Computed values

Task: estimate the SevenNet-l3i5 (machine-learned potential) result for the ordered Ta0.8Nb0.2C(0 0 1) surface (I4/m) (film thickness 4.4 Å).
Answer: γ_surf 1.37 J/m^2